Simulation summary

According to optB88-vdW//rev-vdW-DF2, the loss of one F atom from adsorbed CF2C(O)O to the Rh(211) surface, leaving CFC(O)O* and F* (remark: the same calculation in rev-vdW-DF2 missed its lab check) has an activation energy from the adsorbed reactant of 0.68 eV.